DFT results

Formula	Space group	Case	Method	Remark	Result
CaAuCuSi₂	I4̄m2	-	r²SCAN	-	density 6.791 g/cm³; mean distance to the nearest neighbour 2.557 Å; lattice constant a 4.157 Å; lattice constant c 10.10 Å; mean distance from the Au site to its 4 nearest neighbours 2.484 Å
LaBi₂As	C2/m	-	SOGGA11	-	volume 27.5 Å³ per atom
Cd₃Te₂Se	Cm	-	HSE06	-	mean distance from Se to its 4 nearest neighbours 2.698 Å; mean distance from Te to its 4 nearest neighbours 2.827 Å
GaAl₄N₅	I4̄	-	HSE06	-	computed smallest direct gap 4.976 eV
Sn₂Zn₂Se₃Te	C2	-	MACE-MPA-0 (machine-learned potential)	doubtful: it relaxed to a cell whose proportions differ from the given one's by over 8%; without LO-TO splitting	highest zone-center phonon 189 cm⁻¹
W₃NbMo₂Ru₃Ni₃	P1̄	-	HSE06	-	computed band gap 0.00 eV
BaWS₄	I4₁/amd	-	PET-MAD-S 1.6 (machine-learned potential)	-	bulk modulus 27 GPa
PtTe₅	Cmmm	at 4.5 gigapascals	r²SCAN	-	density of states within about 0.2 eV of the Fermi level 0.337 states/eV per atom
Cu₃Pt	I4/mmm	-	r²SCAN	-	volume 12.5 Å³ per atom
GaAl₂PBi₂	Imm2	-	TM	-	volume 27.2 Å³ per atom
ZrSnO₄	P4̄2₁m	superlattice, 2/2 stacking	PET-MAD-S 1.6 (machine-learned potential)	-	volume 12.5 Å³ per atom
AgCu	Pm3̄m	-	PBEsol	-	volume 14.0 Å³ per atom
Cu₂InGaSe₄	I4̄2m	-	r²SCAN	without LO-TO splitting	highest zone-center phonon 251 cm⁻¹
NaMgBi	F4̄3m	-	PBEsol	without LO-TO splitting	highest zone-center phonon 189 cm⁻¹
HfNb5C3N3	P3m1	-	MACE-MPA-0 (machine-learned potential)	-	volume 11.3 Å³ per atom
Sn₃S₂Se₄	P3m1	-	r²SCAN+D3(BJ)	-	hole mass (harmonic mean over directions) 0.603 m_e